TiCoGe [P$\bar{6}$2m, No. 189], -0.8% strain applied along the [0001] axis | PBEsol | mean density of states in a window of roughly ±0.2 eV centred on E$_F$: 0.839 states/eV per atom | spin polarization around the Fermi energy: 7.68 % | largest on-site spin moment: 0.199 μB | strain energy: 0.435 meV per atom | stress along the uniaxial loading direction (positive for tension): -1.243 GPa
Zr2VAu [P4/mmm] | r2SCAN | density: 9.438 g/cm³ | average nearest-neighbour interatomic distance: 2.880 Å | unit cell dimension a: 3.338 Å | c lattice constant: 6.795 Å | average distance from the V site to its 8 nearest neighbors: 2.850 Å
BP [P6$_3$/mmc, No. 194], ε$_{biax}$ = -1.5% in the (0001) plane | GFN1-xTB (tight binding) (remark: doubtful) | CBM effective mass: 0.25 mₑ; vs experiment: unstrained BP (zincblende, F-43m): electron mass = 0.67 m_e (300 K)
Ta$_2$VSnSe$_8$ [P3m1, No. 156] | r2SCAN+rVV10 | net magnetization: 0.10 μB per atom
KBe$_4$As$_3$ [P4/mmm, No. 123] | PBE0-1/3 | calculated band gap: 2.07 eV
scheelite SrWO4 [I41/a], +3% uniaxial strain along [110] | AK13 | CBM effective mass: 4.18 mₑ
AlB$_4$Sb$_3$As$_2$ [R3m, No. 160] | SCAN+rVV10 | mean density of states in a window of roughly ±0.2 eV centred on E$_F$: 0.178 states/eV per atom
ordered In$_{0.75}$Ga$_{0.25}$Sb [R$\bar{3}$m, No. 166] | MACE-MPA-0 (machine-learned potential) | Voigt–Reuss–Hill shear modulus: 18.11 GPa | polycrystalline Young's modulus (Hill): 48.11 GPa | second-order elastic constant C$_{11}$: 70.48 GPa | second-order elastic constant C$_{12}$: 29.04 GPa | second-order elastic constant C$_{13}$: 40.44 GPa | second-order elastic constant C$_{33}$: 58.87 GPa
VSe2 [P63mc] | rev-vdW-DF2 | mean density of states in a window of roughly ±0.4 eV centred on E$_F$: 0.527 states/eV per atom | spin polarization around the Fermi energy: -26.58 % | largest on-site spin moment: 0.817 μB
ordered Hg$_{0.5}$Zn$_{0.5}$S$_{0.5}$Se$_{0.5}$ [R3m, No. 160], ε$_{biax}$ = +1.5% in the (0001) plane | LDA | softest optical mode frequency at q = 0 (negative if unstable): 33.87 cm^-1
YLuSi$_2$O$_7$ [C2, No. 5], same cell size and shape as YLuGe$_2$O$_7$ | mBJ | calculated band gap: 6.68 eV
Rb2ZnSnTe4 [I-42m], -0.5% uniaxial strain along [001] | r2SCAN | hole effective mass (harmonic mean over directions): 0.704 mₑ | strain energy: 0.152 meV per atom | stress along the uniaxial loading direction (positive for tension): -0.248 GPa